DFT results

Formula & System & Theory & Remark & ⁷³Ge hyperfine principal value A1 (ordered by increasing magnitude) [MHz] & Intermediate-magnitude principal value of the ⁷³Ge hyperfine tensor [MHz] & ⁷³Ge principal hyperfine coupling constant (largest in magnitude) [MHz] \\
\hline
tetragonal germanium(IV) oxide & Tc_{Ge}, charge 0, spin 3/2, about D2h symmetry, nucleus: Ge with 6 O at 1.86 to 1.91 Å, 3.46 Å from the atom with the most spin, mean of 4 alike & HSE06 & the isotropic part lacks core polarization & -1.52 & -1.52 & -1.92 \\